First-principles data

LAK on r2SCAN geometries predicts that a Ga atom (bonded to 4 O; 3.31 Å from the defect) at an O vacancy (charge +2; the missing O was bonded to 1 In, 1 Ga and 1 Zn; nearest metals Zn at 2.0 Å, Ga at 2.3 Å, In at 2.5 Å, Ga at 3.1 Å and Ga at 3.3 Å) in amorphous form of InGaZnO4 (remark: such values missed their lab check; a learned potential made the glass) has a quadrupole coupling C_Q of ⁷¹Ga of -13.6 MHz.